Sr2LuRuO6 (P4/mmm) by optB86b-vdW+SOC (remark: not the ground state) -> net magnetic moment μ 0.25 μB/atom